DFT results

ScTaC2 (space group Pmmn), B substituting for C (next to 2 Sc and 4 Ta), 25% B; LDA; density of states N(E) averaged over approximately EF ± 0.4 eV 0.273 states/eV per atom
Pd₃Tl₂S₂ (space group R3̄m, No. 166); GGA-PBEsol; density of states N(E) averaged over approximately EF ± 0.4 eV 0.506 states/eV per atom
BaRh₂In₉ (space group P6/mmm, No. 191); LDA; density of states N(E) averaged over approximately EF ± 0.4 eV 0.321 states/eV per atom
Ca₄La₂As₃O₂ (space group I4/mmm, No. 139); MGGAC (remark: doubtful); density of states N(E) averaged over approximately EF ± 0.4 eV 0.221 states/eV per atom
Zr₂PtGa₃ (space group P6₃/mmc, No. 194), neutral missing Pt atom, simulation box of 36 atoms; N12; density of states N(E) averaged over approximately EF ± 0.4 eV 0.816 states/eV per atom
V₆IrAu (space group Pm3̄, No. 200), neutral Au-on-vanadium antisite, simulation box of 32 atoms; HSE; density of states N(E) averaged over approximately EF ± 0.4 eV 0.731 states/eV per atom
Ba₆PN₂ (space group P1̄, No. 2); HSE; density of states N(E) averaged over approximately EF ± 0.4 eV 0.396 states/eV per atom
Rh₃Co₁₃ (space group P6̄m2, No. 187), Rh-site Cu (site 1 of 2), on 1 of 9 sublattice sites; r²SCAN; density of states N(E) averaged over approximately EF ± 0.4 eV 0.819 states/eV per atom; spin polarisation in the vicinity of the Fermi level -65.01 %; net magnetic moment of the simulation cell (spin only) 80.36 Bohr magnetons; maximum spin magnetic moment on a single atom 2.057 Bohr magnetons
Sr₂Pt₄Ga₃Sn (space group P4̄m2, No. 115); r2SCAN+D3(BJ); density of states N(E) averaged over approximately EF ± 0.4 eV 0.440 states/eV per atom
LaPd₄In₂ (space group I4/mmm, No. 139); GGA-PBEsol; density of states N(E) averaged over approximately EF ± 0.4 eV 0.431 states/eV per atom
MgRuAs (space group Pnma, No. 62); LDA; density of states N(E) averaged over approximately EF ± 0.4 eV 0.454 states/eV per atom
Sr₂Pd₅Au₅ (space group Pmmm, No. 47), Sr-site Ba (next to 6 Au and 12 Pd), on 1 of 4 sublattice sites; WC; density of states N(E) averaged over approximately EF ± 0.4 eV 0.464 states/eV per atom
Ti₇CuAl₆ (space group P2/m, No. 10), neutral O interstitial, simulation box of 28 atoms; GGA-PBEsol; density of states N(E) averaged over approximately EF ± 0.4 eV 0.850 states/eV per atom
Sc₅CN₄ (space group I4/m, No. 87), neutral missing Sc atom (next to 2 C and 4 N), simulation box of 30 atoms; TM; density of states N(E) averaged over approximately EF ± 0.4 eV 0.406 states/eV per atom
Ba₈Pt₃S (space group R3̄m, No. 166); r²SCAN; density of states N(E) averaged over approximately EF ± 0.4 eV 0.715 states/eV per atom
Hf₄Ir₃Cu (space group I4/mmm, No. 139), Hf-site Zr, doped with 25% zirconium; GGA-PBEsol; density of states N(E) averaged over approximately EF ± 0.4 eV 0.622 states/eV per atom
YAuSi (space group P6₃/mmc, No. 194), neutral missing Si atom, simulation box of 24 atoms; r²SCAN; density of states N(E) averaged over approximately EF ± 0.4 eV 0.435 states/eV per atom
Pd₃S (space group Cmcm, No. 63); HSE03; density of states N(E) averaged over approximately EF ± 0.4 eV 0.332 states/eV per atom
Sc₂BiS (space group R3̄m, No. 166), S-site Se, on 1 of 7 sublattice sites; r2SCAN+rVV10; density of states N(E) averaged over approximately EF ± 0.4 eV 0.474 states/eV per atom
β-Ti₃Au (space group Pm3̄n, No. 223), Au-site As, on 1 of 8 sublattice sites; GGA-PBEsol; density of states N(E) averaged over approximately EF ± 0.4 eV 1.020 states/eV per atom
Y3Pt2Ni (space group P21/m), neutral Pt-on-Ni antisite, 24-atom cell; r2SCAN+rVV10; density of states N(E) averaged over approximately EF ± 0.4 eV 0.600 states/eV per atom
HfNbNiGe₂ (space group C2/m, No. 12), Hf-site W, on 1 of 6 sublattice sites; r2SCAN+SOC (remark: doubtful: the average over energy may be far from the value at the Fermi level itself, and can even change the other way); density of states N(E) averaged over approximately EF ± 0.4 eV 0.460 states/eV per atom
Sr₄Mg₂In₆Al₇Cd (space group Amm2, No. 38), middle pair; GGA-PBEsol; density of states N(E) averaged over approximately EF ± 0.4 eV 0.285 states/eV per atom
MoVS₃Se, nanosheet; GGA-PBEsol; density of states N(E) averaged over approximately EF ± 0.4 eV 0.579 states/eV per atom
BaTeSe₂ (space group P4mm, No. 99), Se-site Bi, doped with 12.5% bismuth; HSE (remark: doubtful: this method may have relaxed the cell to another structure than the given one); density of states N(E) averaged over approximately EF ± 0.4 eV 0.173 states/eV per atom
Ag₁₂CuIn₃ (space group P4/mmm, No. 123), neutral interstitial In, simulation box of 32 atoms; r²SCAN; density of states N(E) averaged over approximately EF ± 0.4 eV 0.275 states/eV per atom
Ir₂CuZn₅ (space group I4/mmm, No. 139), neutral Cu-on-Zn antisite (next to 4 Ir and 8 Zn), simulation box of 32 atoms; vdW-DF-C09; density of states N(E) averaged over approximately EF ± 0.4 eV 0.320 states/eV per atom
CrNi₇ (space group P6̄m2, No. 187); r²SCAN; density of states N(E) averaged over approximately EF ± 0.4 eV 1.304 states/eV per atom; spin polarisation in the vicinity of the Fermi level -32.24 %; maximum spin magnetic moment on a single atom 2.663 Bohr magnetons
V₃Al (space group Cmmm, No. 65); r²SCAN; density of states N(E) averaged over approximately EF ± 0.4 eV 1.132 states/eV per atom
Nb₅WC₂N₄ (space group P3m1, No. 156), neutral missing Nb atom (site 4 of 5), simulation box of 48 atoms; GGA-PBEsol; density of states N(E) averaged over approximately EF ± 0.4 eV 0.274 states/eV per atom
CaCoTeO₆ (space group P312, No. 149), neutral missing O atom, simulation box of 27 atoms; HSE; density of states N(E) averaged over approximately EF ± 0.4 eV 0.000 states/eV per atom; net magnetic moment of the simulation cell (spin only) 3 Bohr magnetons; maximum spin magnetic moment on a single atom 1.691 Bohr magnetons
CsCl-type PdAl; SOGGA11; density of states N(E) averaged over approximately EF ± 0.4 eV 0.345 states/eV per atom